DFT results

Task: estimate the PBE0-D3(BJ) result for gaseous MgCp(SiH3).
Answer: electric dipole moment 1.95 D, E(HOMO) -6.88 eV, calculated ΔE<sub>HOMO</sub>-LUMO 6.34 eV, ZPE correction to the electronic energy 282.7 kJ/mol, S° at T = 298 K 359 J/(mol K) and harmonic wavenumber of the strongest infrared band 804 cm^-1

Task: estimate the ωB97M-V//ωB97X-D3(BJ) result for the CuCl⁻ + PH<sub>3</sub>⁺ ion-pair channel of gas-phase CuCl(PH<sub>3</sub>) under electron impact (remark: not checked against measurements).
Answer: reaction threshold energy from thermochemistry at 0 K 10.20 eV